Task: estimate the PBEsol result for randomly placed Sn atoms on Ru sites in Ru [P63/mmc] (3.1 per 100 lattice sites).
Answer: typical nearest-neighbor distance d(Sn–Sn) 3.75 Å, typical distance d(Sn–Ru) to the closest Ru atom 2.70 Å and typical nearest-neighbor distance d(Ru–Ru) 2.60 Å